Calculations on Al on Hf's site next to F on O's site in HfZrO4 (space group Pc) (polar orthorhombic phase, Hf and Zr in alternate (001) planes, charge 0, on the O site with 2 Hf at 2.04 to 2.13 Å and 1 Zr at 2.17 Å, atom: Al with 5 O at 1.89 to 1.98 Å and 1 F at 1.99 Å, part of the defect) with HSE06 ΔSCF on r2SCAN geometries (remark: such values missed their lab check, which had only other elements) yield an Al 2p core-level shift with respect to Al_Hf in the -1 charge state of 0.32 eV.
With RPBE//rev-vdW-DF2, we obtain for an adsorbed layer of nitrogen atoms on the Si termination of hexagonal-phase MoSi₂(10-11) (supercell area of 1.07 nm²) (remark: not checked against measurements; lies above a mixture of thinner and denser layers in rev-vdW-DF2) a mean formation energy per adsorbate at 3.7 per nm², against N₂(g) of -0.22 eV.
Calculations on a vacancy of O next to interstitial H in hexagonal La2O3 (space group P-3m1) (charge -2, spin 3/2, on the O site with 4 La at a mean 2.39 Å, about C3v symmetry, nucleus: La with 7 O at 2.35 to 2.86 Å and 1 H at 2.44 Å, 6.07 Å from the atom with the most spin) with PBEsol on HSE06 geometries (remark: the ground state is unsure) yield a Voronoi spin population of the atom of 0.021 electrons.
With B3LYP-D4/C-PCM with no outer waters, we obtain for aqueous [Ni(C5H7NO4)(H2O)3] (octahedral, triplet, ligand bound by 1 amine N and 2 carboxyl O; ligand, in any protonation state: L-glutamate) an O–H bond length for the most positively charged H of 0.971 Å, a zero-point vibrational energy (ZPVE) of 535.5 kJ/mol and a coordination number of Ni of 6.
Calculations on gaseous TaCl3(NEtMe) (name: trichloro(ethylmethylamido)tantalum) with ωB97X-D3(BJ) yield a Hirshfeld charge of the tantalum atom of 0.53 e, a least positive Hirshfeld partial charge among the chlorine atoms of -0.20 e, a maximum Hirshfeld atomic charge q_max(Cl) of -0.17 e, a Hirshfeld group charge of the methylethylamido (NMeEt) ligand of 0.04 e, a Ta Hirshfeld spin population of 0.80 and a lowest spin population on an individual chlorine atom from Hirshfeld analysis of 0.05.
With HSE06+rVV10 on r2SCAN+rVV10 geometries, we obtain for free-standing h-BN monolayer with one hexagonal ring removed and its 6 rim atoms each terminated with one H, plus one Pd adatom (remark: not checked against measurements; leaving the opening costs more) a penetration barrier through the sheet from the landing site of 0.03 eV.
Calculations on a two-atom system of uncharged N and Pd in free space (collision: head-on, energy: CM frame, electronic state: lowest found) with scalar-relativistic ωB97M-V (remark: not checked against measurements) yield a minimum interatomic separation R_min in a collision at 1000 eV of 0.4309 Å and a minimum interatomic separation R_min in a collision at 3000 eV of 0.2792 Å.
Calculations on a surface Ru atom (bonded to 6 Al and 4 Ru, and to Sn of the adsorbate; level with the adsorbate-free surface's top heavy atom) beside reacted SnCl4 (split into Cl2Sn (on Ru) and 2 × Cl (on Al and Ru)) on bare, unpassivated (110) RuAl (coverage 1.00 × 10¹⁴ cm⁻²) with r2SCAN ΔSCF on r2SCAN+rVV10 geometries (remark: its lab check passed, but had no case like this; other products may be lower) yield a ruthenium 3d5/2 core-electron binding energy shift (ΔCEBE) from the same level in the substrate of 0.15 eV, a Ru 3d5/2 XPS shift due to initial-state effects, measured from the substrate's own peak of 0.13 eV and a final-state component of the Ru 3d5/2 CLS (referenced to the substrate line) of 0.02 eV.
Calculations on a Zn atom (bonded to 3 O; to 4 O without the defect; 2.99 Å from the defect) at an O vacancy holding one H (charge -1; as H on metal; the missing O was bonded to 2 Ga and 1 Zn; nearest metals Ga at 1.7 Å, Ga at 1.8 Å, Zn at 3.1 Å, Zn at 3.3 Å and In at 3.4 Å) in amorphous InGaZnO4 of low density (5.24 g/cm³) with DFT-r2SCAN (remark: not checked against measurements; a learned potential made the glass; metals trap two of the electrons, and in HSE06 such forms are almost never as stable as charge +1; without the cell's charged background, about 0.2 eV higher per unit of positive charge; with the core hole its sign may differ) yield a Zn 1s XPS binding energy shift (initial-state approximation) referenced to the mean of all Zn sites in the defect-free film of 0.65 eV and a defect-induced initial-state shift in the Zn 1s binding energy of the same atom of 0.76 eV.
Calculations on near-interfacial V_O defect with one S atom added, a-HfO₂ on a-InGaZn₄O₇ (z = 0.6 Å into amorphous InGaZn₄O₇, with z = 0 at interface 1) with HISS (remark: one site in one model; a nearby site is lower; a lower state of another sort isn't counted; includes a wider rearrangement of the stack; a lower structure may be missing; not checked against measurements) yield a passivation reaction energy (negative if exothermic) exchanging atoms with orthorhombic S8 (Fermi level at mid-gap of amorphous InGaZn4O7) of -1.80 eV and a reaction energy of defect + H₂S → passivated defect + H₂ (negative if exothermic), Fermi level at mid-gap of amorphous InGaZn₄O₇ of -1.31 eV.
Calculations on cyclo[C(CH₂CH₃)(O)CHCHCHCH]* → cyclo[C(CH₂CH₃)(O)CHCCHCH]* + H* on Rh(211) with rev-vdW-DF2 (remark: this method missed its lab check) yield a forward activation barrier from the adsorbed reactant of 0.83 eV.
With HISS, we obtain for a Sb-on-N substitution in β-Si₃N₄ (space group P6₃/m) (at the N site with 3 Si neighbors (average distance 1.74 Å), spin moment 0 μB in the 0 charge state and 1 μB in the -1 charge state) (remark: it has rearranged away from the named sites; one charge is never the lowest (negative U); this method missed its lab check) an acceptor level (0/-) above Ev of 5.56 eV and an acceptor level (0/-) below Ec of 1.07 eV.
With a mean-field microkinetic model on optB88-vdW//rev-vdW-DF2 (worse than guessing on published processes), we obtain for the Co(iPr-dad)2/purge/SiH₂Cl₂/purge thermal ALD sequence for CoSi₂ on CoSi₂(111) (Si termination) (doses: 10 Pa for 2 s then 100 Pa for 10 s, with 5 s purges, iPr-dad: 1,4-diisopropyl-1,4-diazabutadiene) (remark: this model missed its lab check; growth from the precursor alone may be false; the model has no sink for the precursor's carbon, so any that stays limits growth; some by-products' volatility is assumed; no growth of CoSi2, with solid Si3N4 favoured; that may be false, as this functional puts deposition too far uphill; not yet steady) a net growth per cycle (GPC) of Co at 400 °C of 0.022 atoms/nm² and a net growth per cycle (GPC) of Si at 400 °C of 0.045 atoms/nm².
Calculations on the aqueous cleavage of the Si-Si bond of Si(SiH3)(OH)2-SiH3 (a cluster model of silicon) by water (3 further explicit waters, in pure water, direct path with no adduct) with r2SCAN-D4/SMD//B3LYP-D4 (remark: this method missed its lab check) yield a G(reactant complex) − G(separated reactants) at 25 °C of 4.6 kJ/mol, a G_TS1 − ΣG(isolated reactants) at 25 °C (forming Si–O and breaking Si–Si with H transfer) of 78.1 kJ/mol, a G(intermediate) − G(separated reactants) at 25 °C (bond broken, new group on the center) of 63.4 kJ/mol, a Gibbs energy ΔG of transition state 2 (transfer of hydrogen) relative to the infinitely separated reactants at 25 °C of 55.2 kJ/mol and a ΔGPC relative to isolated reactants (T = 25 °C) of -95.1 kJ/mol.
With RPBE, we obtain for Co/Mo(110) (single adatom, 1.5% biaxial compression) (remark: not checked against measurements; functionals disagree on its spin) a minimum activation energy for surface diffusion by hopping of 0.447 eV.
Calculations on the reaction Mo((CH3)3CNH)((CH3)3CN)(NH3)* → Mo((CH3)3CN)(NH3)* + (CH3)3CNH* on Mo/N-terminated β-Mo2N(001) with r2SCAN+rVV10//rev-vdW-DF2 (remark: the same calculation in rev-vdW-DF2 missed its lab check; the program warned about an electronic state) yield a forward activation barrier from the adsorbed reactant of 1.19 eV.
With DFT-PBEsol, we obtain for wurtzite GaN co-doped with Li (4.17% of cation sites) and Nb (4.17% of cation sites) (fully relaxed Ga₄₄Li₂Nb₂N₄₈ supercell, one special quasi-random structure) (remark: not checked against measurements) an electromechanical coupling factor kt² of 1.9 %.
Calculations on a Ga atom (bonded to 4 O; 3.40 Å from the defect) at interstitial H (charge +1; as a hydroxyl; nearest metals Ga at 2.4 Å, Ga at 2.5 Å, Ga at 2.8 Å, Ga at 2.8 Å and In at 3.2 Å) in In-Ga-Zn oxide (amorphous, 2:3:1 metal atomic ratio) with LAK on r2SCAN geometries (remark: such values missed their lab check; a learned potential made the glass) yield a nuclear quadrupole coupling constant C_Q of ⁷¹Ga of -27.2 MHz.
Calculations on the gas-phase abstraction Ru(C2H5)Cp(CO)2 + H → Ru(C2H4)Cp(CO)2 + H2 with ωB97M-V//ωB97X-D3(BJ) (remark: this method missed its lab check on transition metals' reaction enthalpies) yield a heat of reaction ΔH at 298 K of -48.3 kJ/mol, a reaction free energy ΔG at 100 °C and 1 bar of -59.1 kJ/mol, a reaction free energy ΔG at 200 °C and 1 bar of -62.3 kJ/mol, a reaction free energy ΔG at 300 °C and 1 bar of -65.7 kJ/mol and a reaction free energy ΔG at 400 °C and 1 bar of -69.2 kJ/mol.
Calculations on an O atom (bonded to H, and to 3 Cu of the surface) of intact adsorbed OH on bare Cu(111) (coverage 1.14 per nm²) with PBEsol ΔSCF on r2SCAN+rVV10 geometries yield an O 1s core-level binding energy relative to EF (calibrated against one experimental peak) of 531.29 eV.
Calculations on CH₃CHCH₂* → CH₃CHCH* + H* on the Al-terminated Al₃Ti(110) surface with optB88-vdW//rev-vdW-DF2 (remark: not checked against measurements) yield a surface reaction energy ΔE, each adsorbate in its own cell of 0.11 eV.
Calculations on the reaction In (adatom) + Si (top layer) → In (top layer) + Si (adatom) (an adatom's exchange into the top layer) on clean Si(001)-(2×1) under −1.5% biaxial strain (2.29 nm² supercell) with transition-state theory on HSE06-D3(BJ)//r2SCAN+rVV10 (remark: not checked against measurements) yield a common logarithm of the reaction rate constant over the barrier (s⁻¹) at T = 400 °C of -2.3, a common logarithm of the reaction rate constant over the barrier (s⁻¹) at T = 600 °C of 1.1, a common logarithm of the reaction rate constant over the barrier (s⁻¹) at T = 800 °C of 3.2 and a common logarithm of the reaction rate constant over the barrier (s⁻¹) at T = 1000 °C of 4.7.
With DFT-HSE06, we obtain for wurtzite Al0.67Sc0.33N with Zn on 2.08% of the cation sites and Si on 2.08% of the cation sites (stress-free, one quasi-random Al30Sc16SiZnN48 cell) a piezoelectrically stiffened longitudinal sound velocity along the c axis of 8.77 km s⁻¹.
With transition-state theory on optB88-vdW//r2SCAN+rVV10, we obtain for MoF6 adsorbed on wz-CoO(0001) with 5.7 bridging OH nm⁻², as a model of the native oxide on cobalt (surface cell area 1.40 nm²) (remark: not checked against measurements; includes a rearrangement of the surface; this method nearly closes the oxide's gap) an Arrhenius desorption activation energy of the intact molecule at 250 °C of 2.76 eV, a log10 of the molecular desorption rate constant in s⁻¹ at 150 °C of -15.7, a log10 of the molecular desorption rate constant in s⁻¹ at 250 °C of -9.4, a log10 of the molecular desorption rate constant in s⁻¹ at 350 °C of -5.1 and a log10 of the molecular desorption rate constant in s⁻¹ at 450 °C of -2.1.
Calculations on the gas-phase reaction SbH2(NEtMe) → SbH2(NHMe) + C2H4 with transition-state theory on PBE0-D3(BJ) (remark: not checked against measurements) yield a lg(k∞/s⁻¹) at T = 200 °C of -14.7, a lg(k∞/s⁻¹) at T = 300 °C of -9.8 and a lg(k∞/s⁻¹) at T = 400 °C of -6.4.
Calculations on an O vacancy with added N near the interface of amorphous SiO2 on amorphous InGaZnO4 (model 2) (1.2 Å into the amorphous InGaZnO4 from interface 1) with DFT-HSE06 (remark: one site in one model; not checked against measurements) yield a detachment energy of nitrogen as a free atom, with the charge state staying at +1 of 4.18 eV and a detachment energy of nitrogen as a free atom, with the charge state staying at 0 of 4.26 eV.
Calculations on the gas-phase reaction Ir(MeCp)(CO)2 + H2 → IrH(CO)2 + MeCpH with transition-state theory on ωB97M(2)//PBE0-D3(BJ) (remark: not checked against measurements; the saddle lies below the separated products; oxidative addition wasn't searched) yield a log10 of the pseudo-first-order rate constant in s⁻¹ at 100 Pa of co-reactant and 200 °C of -15.8, a log10 of the pseudo-first-order rate constant in s⁻¹ at 100 Pa of co-reactant and 300 °C of -11.8 and a log10 of the pseudo-first-order rate constant in s⁻¹ at 100 Pa of co-reactant and 400 °C of -9.5.
With ωB97M-V/SMD//B3LYP-D4 with 12 explicit outer waters, we obtain for the aqueous equilibrium [Fe(H2O)6]³⁺ + NH3 ⇌ [Fe(NH3)(H2O)5]³⁺ + H2O (remark: this method missed its lab check; the method's mean absolute error on like measurements is 1.8 log units) a log10 of the complex formation constant at 25 °C of 3.5 and a ΔG° of reaction at 25 °C of -20.0 kJ/mol.
With PBEsol on r2SCAN+rVV10 geometries, we obtain for a tetragonal P4mm PbTiO₃(001) slab between two Co-terminated CoAl(001) contacts held at the same potential (single-domain PbO-terminated slab, 17 cation layers thick, CsCl-type CoAl constrained to the slab's in-plane lattice, abrupt contacts) (remark: the same calculation in HSE06 missed its lab check; sensitive to spin; carriers spilled into the film in r2SCAN+rVV10, so barriers and fields reflect a pinned band edge, not the interface) an electron barrier height for polarization directed away from the interface of 0.55 eV, an n-type Schottky barrier with polarisation pointing towards the interface of -0.18 eV, a Schottky barrier for holes ΦBp (P away from the contact) of 1.12 eV and a p-type Schottky barrier with polarisation pointing towards the interface of 1.86 eV.
With ωB97X-D3(BJ), we obtain for gaseous SiMe(NMe2)2 (name: bis(dimethylamido)(methyl)silicon) a zero-point energy of 5.535 eV.
With r2SCAN+rVV10, we obtain for Hf(NMe2)4 adsorbed on bare GaN(10-10) (coverage 0.55 per nm², intact) a net Bader charge of the adsorbate of 0.16 e and a vacuum energy level shift on adsorption of -0.89 eV.
With scalar-relativistic LDA, we obtain for a two-atom system of uncharged Sc and Rb in free space (lowest-energy electronic solution found, vs. two non-interacting atoms) (remark: not checked against measurements) an interaction energy at a separation of 0.6 Å of 784.6 eV, an interaction energy at a separation of 0.7 Å of 489.3 eV, an interaction energy at a separation of 0.8 Å of 313.6 eV, an interaction energy at a separation of 0.9 Å of 202.8 eV, an interaction energy at a separation of 1 Å of 133.1 eV and an interaction energy at a separation of 1.1 Å of 89.86 eV.